Computed values

| formula | space group | system | theory | result |
|---|---|---|---|---|
| 3R-tantalum disulfide | - | biaxially strained by +1% in the (0001) plane | r2SCAN+D3(BJ) | softest optical mode frequency at q = 0 (negative if unstable) 227.3 cm⁻¹ |
| HgZnS2 | #31 | - | r2SCAN+SOC | formation enthalpy -0.6 eV/atom |